First-principles data

Q: What does r2SCAN+rVV10 give for C<sub>5</sub>H<sub>12</sub>Cl<sub>2</sub>N<sub>2</sub>Pd in #19 (at p = 4.5 GPa) (remark: doubtful)?
A: The electron effective mass m* is 4.98 m0.

Q: What does LDA give for C<sub>8</sub>H<sub>12</sub>O<sub>4</sub> in #2 (at p = 2 GPa)?
A: The electron effective mass m* is 3.98 m0.